We ran r2SCAN+rVV10 on monoclinic C<sub>9</sub>H<sub>12</sub>N<sub>4</sub>O (P2<sub>1</sub>) and found that its E<sub>f</sub> is -0.15 eV/atom.

When rhombohedral SrAg<sub>2</sub>SnBr<sub>6</sub> (R-3) is calculated with r2SCAN+rVV10, the energy above the hull (EAH) is 53 meV per atom, the atomization energy per atom is 3.16 eV/atom, the calculated density is 4.79 g/cm^3 and the formation enthalpy with spin-orbit coupling is -1.091 eV/atom.